We ran HSE06 on CoPdNi₂N (P4/mmm, no. 123) and found that its theoretical bandgap energy is 0.00 eV.